Compound  Theory  Drude plasma energy (mean over directions) [eV]  Resistivity times mean free path, ρλ (mean over directions) [10⁻¹⁶ Ω m²]
CsCl-type YRh  DFT (PBEsol)  4.367  14.61